First-principles data

Ta4Ir5Zn (P4/mmm)
functional: r2SCAN
avg. Bader vol. (Ta): 12.6 Å3
avg. Bader vol. (Ir): 18.7 Å3
avg. Bader vol. (Zn): 10.1 Å3

ZnAgTi2 (P4mm)
functional: r2SCAN
avg. Bader vol. (Ti): 14.0 Å3
avg. Bader vol. (Ag): 19.6 Å3
avg. Bader vol. (Zn): 16.3 Å3

Sn2NaCl5 (Pnnm)
functional: r2SCAN+rVV10
avg. Bader vol. (Na): 9.4 Å3
avg. Bader vol. (Sn): 23.9 Å3
avg. Bader vol. (Cl): 30.3 Å3

Li2Cs2P2Se6 (C2/m)
functional: r2SCAN+rVV10
avg. Bader vol. (Cs): 39.1 Å3
avg. Bader vol. (Li): 4.0 Å3
avg. Bader vol. (P): 14.8 Å3
avg. Bader vol. (Se): 39.4 Å3

C19H18FNO (P21)
functional: r2SCAN+rVV10
avg. Bader vol. (C): 10.1 Å3
avg. Bader vol. (H): 6.4 Å3
avg. Bader vol. (O): 18.2 Å3
avg. Bader vol. (N): 13.7 Å3
avg. Bader vol. (F): 14.5 Å3

SrSiO3 (R-3c)
functional: r2SCAN
avg. Bader vol. (Sr): 17.9 Å3
avg. Bader vol. (Si): 2.9 Å3
avg. Bader vol. (O): 17.7 Å3

MnZnO3 (Pnma)
functional: r2SCAN+U
avg. Bader vol. (Zn): 10.5 Å3
avg. Bader vol. (Mn): 6.8 Å3
avg. Bader vol. (O): 12.8 Å3

TaBa2As3 (Cmce)
functional: r2SCAN+rVV10
avg. Bader vol. (Ba): 29.5 Å3
avg. Bader vol. (Ta): 18.2 Å3
avg. Bader vol. (As): 38.7 Å3

YbNiGa4 (Cmcm)
functional: r2SCAN
avg. Bader vol. (Yb): 15.6 Å3
avg. Bader vol. (Ni): 14.5 Å3
avg. Bader vol. (Ga): 17.4 Å3

CsYCoS3 (Cmcm)
functional: r2SCAN+rVV10
avg. Bader vol. (Cs): 36.4 Å3
avg. Bader vol. (Y): 14.1 Å3
avg. Bader vol. (Co): 12.8 Å3
avg. Bader vol. (S): 31.5 Å3

SrAs2O6 (P-31m)
functional: r2SCAN
avg. Bader vol. (Sr): 17.4 Å3
avg. Bader vol. (As): 5.9 Å3
avg. Bader vol. (O): 13.8 Å3

FeSc2GeC (P4/mmm)
functional: r2SCAN
avg. Bader vol. (Sc): 10.6 Å3
avg. Bader vol. (Fe): 14.3 Å3
avg. Bader vol. (Ge): 28.1 Å3
avg. Bader vol. (C): 13.6 Å3

AlMgSc (P6_3/mmc)
functional: r2SCAN
avg. Bader vol. (Sc): 13.7 Å3
avg. Bader vol. (Mg): 7.2 Å3
avg. Bader vol. (Al): 39.2 Å3

FeNd2BaS5 (I4/mcm)
functional: r2SCAN
avg. Bader vol. (Ba): 25.9 Å3
avg. Bader vol. (Nd): 18.5 Å3
avg. Bader vol. (Fe): 12.3 Å3
avg. Bader vol. (S): 27.0 Å3

Ga4TiSc3 (Pmma)
functional: r2SCAN
avg. Bader vol. (Sc): 12.1 Å3
avg. Bader vol. (Ti): 13.5 Å3
avg. Bader vol. (Ga): 23.4 Å3

Al3Au2CuZr3 (P-62m)
functional: r2SCAN
avg. Bader vol. (Zr): 14.7 Å3
avg. Bader vol. (Cu): 23.8 Å3
avg. Bader vol. (Au): 29.9 Å3
avg. Bader vol. (Al): 11.2 Å3